Computed values

DFT-HSE06 gives the (11-20) facet of ordered In0.2Ga0.2Al0.6Sb (space group R3m, No. 160) (8.8 Å film) an ionization energy of 5.13 eV.
rVV10 predicts that a 2D slab of ordered In0.5Ga0.5Se (space group Pmma, No. 51) (1 layer) has an ionization energy of 5.92 eV.
DFT-r2SCAN predicts that a 2D slab of Cl3INV has an ionization energy of 6.90 eV.
MS1 gives the (100) facet of RuSeSn (space group P21/c, No. 14) (11.8 Å film) an ionization energy of 3.94 eV.
r2SCAN+SOC predicts that the (100) surface of Pb2CdSSe2 (space group I4mm) (8.4 Å film) has an ionization energy of 5.06 eV.
rev-vdW-DF2 gives a 2D slab of ordered In0.75Ga0.25Se (space group Pm, No. 6) (1 layer) (remark: doubtful) an ionization energy of 6.18 eV.
DFT-PBEsol predicts that the (010) facet of CuSSb (space group Pnma, No. 62) (5.9 Å film) has an ionization energy of 4.86 eV.
DFT-HSE06 predicts that the (010) facet of Cd3LiO4Rb (space group Cm, No. 8) (7.3 Å film) has an ionization energy of 5.37 eV.
DFT-r2SCAN predicts that the (10-10) facet of LiRhS2 (space group P-3m1, No. 164) (9.3 Å film) has an ionization energy of 5.37 eV.
DFT-PBEsol predicts that the (100) facet of Cu2S4SiSr (space group I-42m, No. 121) (6.1 Å film) has an ionization energy of 4.96 eV.
r2SCAN+D4 gives a 2D slab of ordered GaSe0.5S0.5 (space group Cm, No. 8) (1 layer) (remark: doubtful) an ionization energy of 6.18 eV.
HSEsol predicts that a sheet of Hf2Sn3S9Se (space group Cm) (2 layers) has an ionization energy of 6.90 eV.